First-principles data

r2SCAN gives a (112̄0)-oriented Bi₆SeO₁₂ surface (space group R3̄) an ionization potential of 4.95 eV.